First-principles data

Ag2 Cd1 Mg2 Te4 in P3̄m1 by r²SCAN+rVV10 => bulk modulus K 55 GPa
Rb3Cu5Se5 in C2221, wavelength: 2480, thickness: 10 by DFT-PBEsol => absolute reflectance anisotropy between polarizations at 2480 nm 66 points
NaCa2SbO in P4/mmm by HSE06 with spin-orbit coupling where it matters, over all directions => electron effective mass 0.21 m_e
B6 Hf2 Ti1 in P6/mmm, spin-orbit: if heavy by the Boltzmann equation for a metal (r²SCAN, scaled by Ziman's formula, with PBEsol's spin-orbit correction) => phonon-limited resistivity at 77 K from the Ziman formula (r2SCAN, including any spin-orbit correction) 0.40 μΩ cm
Ba3 O12 Sc2 Sr1 Ta2 in Pn3̄m by DFT (r2SCAN) => enthalpy of formation -3.5 eV atom⁻¹
Ag1 Nb1 Se3 in Pnma, (0 0 1) surface by r²SCAN+rVV10 => surface formation energy 0.2 J m-2
Dy3Mg13 in Pm-3m by r²SCAN, Reuss's bound at 300 K => r2SCAN-calculated K_Reuss at 300 K 39.6 GPa
NiPd4O5 in P42/m, temperature: 300 by Boltzmann equation in PET-OMat, on a structure that the potential relaxed and DFT didn't (remark: without scattering by spins) => average lattice thermal conductivity at 300 K from the Boltzmann transport equation with a machine-learned potential 42.73 W m⁻¹ K⁻¹, phonon thermal conductivity in the direction of highest conductivity at 300 K from Boltzmann transport calculations with an ML potential 47.76 W m⁻¹ K⁻¹, MLIP-BTE phonon thermal conductivity at 300 K, minimised over all directions 40.22 W m⁻¹ K⁻¹, anisotropy factor κ_lat(max)/κ_lat(min) at T = 300 K from the BTE with MLIP force constants 1.19, average isotopically pure lattice thermal conductivity at 300 K (BTE, machine-learning potential) 46.55 W m⁻¹ K⁻¹, a-axis lattice thermal conductivity at 300 K (BTE, machine-learned potential) 40.22 W m⁻¹ K⁻¹
PbSi2Se2 in P-3m1, (01-11) surface by r²SCAN+rVV10 => surface formation energy 0.5 J m-2
Se2S in C2 by hybrid DFT (HSE06) => calculated energy band gap 2.2 eV
Be1 Li2 Sn1 Te4 in Pc, (0 1 0) surface by r²SCAN+rVV10 => ionization energy 5.8 eV
Hg1 Se2 Ta1 in P6̄m2, (0001) surface by r²SCAN+rVV10 => surface formation energy 0.2 J m-2